Simulation summary

monoclinic Mg₈Rh₂Ir (C2/m, No. 12)
functional: r²SCAN
(ρλ)_max (worst transport axis): 20.7 ×10⁻¹⁶ Ω m²

orthorhombic Y₂Zn₅Al₃ (Ibam, No. 72)
functional: r²SCAN
(ρλ)_max (worst transport axis): 16.5 ×10⁻¹⁶ Ω m²

orthorhombic LaIr₂Al₁₀ (Cmcm, No. 63)
functional: r²SCAN
(ρλ)_max (worst transport axis): 37.1 ×10⁻¹⁶ Ω m²

orthorhombic CaRu₂GaC (Cmcm, No. 63)
functional: r²SCAN
(ρλ)_max (worst transport axis): 38.3 ×10⁻¹⁶ Ω m²

tetragonal TiPd₅Au₂ (I4/mmm, No. 139)
functional: r²SCAN
(ρλ)_max (worst transport axis): 22.6 ×10⁻¹⁶ Ω m²

tetragonal Ba₂PdZn₃Ga₄ (P4̄m2, No. 115)
functional: r²SCAN
(ρλ)_max (worst transport axis): 36.2 ×10⁻¹⁶ Ω m²

tetragonal NpTe₂ (P4/nmm, No. 129)
functional: r2SCAN+rVV10
(ρλ)_max (worst transport axis): 520 ×10⁻¹⁶ Ω m²
spin polarization P of the electric current: -22 %

tetragonal Zr₃Cu₄Sn₆ (I4/mmm, No. 139)
functional: r²SCAN
(ρλ)_max (worst transport axis): 58.1 ×10⁻¹⁶ Ω m²

tetragonal Y₂CuZn₃Al₄ (P4̄m2, No. 115)
functional: r²SCAN
(ρλ)_max (worst transport axis): 16.5 ×10⁻¹⁶ Ω m²

YAgAu4Al2 (R-3m)
functional: r²SCAN
(ρλ)_max (worst transport axis): 20.0 ×10⁻¹⁶ Ω m²

monoclinic Sr₂Pd₃In₂ (C2/m, No. 12)
functional: r²SCAN
(ρλ)_max (worst transport axis): 27.2 ×10⁻¹⁶ Ω m²

tetragonal Cu₃Al (I4/mmm, No. 139)
functional: r²SCAN
(ρλ)_max (worst transport axis): 7.34 ×10⁻¹⁶ Ω m²

monoclinic Ag₄SF₃ (P2/c, No. 13)
functional: r²SCAN
(ρλ)_max (worst transport axis): 74.2 ×10⁻¹⁶ Ω m²

tetragonal Ti₄FeRh₃ (P4/mmm, No. 123)
functional: r²SCAN
(ρλ)_max (worst transport axis): 13.8 ×10⁻¹⁶ Ω m²
spin polarization P of the electric current: 25 %

Bi2ZnRhO6 (R3)
functional: r²SCAN
(ρλ)_max (worst transport axis): 132 ×10⁻¹⁶ Ω m²
spin polarization P of the electric current: -98 %

monoclinic Pr₂Re₃B₆ (C2/c, No. 15)
functional: r²SCAN
(ρλ)_max (worst transport axis): 38.9 ×10⁻¹⁶ Ω m²